According to r2SCAN, orthorhombic PdTc2Na3As3 (Cmme) has a cell volume per atom of 20 Å³ per atom.
According to r2SCAN, trigonal MnLiNaTe2 (P3m1) has a maximum atomic magnetic moment μ_max of 4.36 μB, a magnetisation μ_0M of 0.00 T and an E(lowest non-FM order) − E(FM) of -51 meV per magnetic atom.
According to r²SCAN+DMFT on the frontier bands at 600 K, paramagnetic, tetragonal CuSr2TeO6 (I4/m) (bands: r2scan, kelvin: 600) has a paramagnetic gap from DMFT on the frontier bands of 2.2 eV and a long-lived local moment along one axis from paramagnetic DMFT on the frontier bands of 1 μB.
According to PBE, elpasolite ScNaK2F6 (Fm-3m) has a net magnetization of 0.0 μB/atom.
At the r2SCAN level, orthorhombic In2Au7Pt (Cmmm) (without spin polarization) shows a formation enthalpy of -0.1 eV per atom.
At the r²SCAN+rVV10 level, monoclinic B2H6 (P2_1/c) shows a calculated minimum direct band gap of 5.88 eV.
At the PBE level, YbBe2N2 (Fddd) shows a cell volume per atom of 9 Å³ per atom.
According to HSE06+D3, LiBiS2 (R-3m) has a formation enthalpy of -0.9 eV per atom.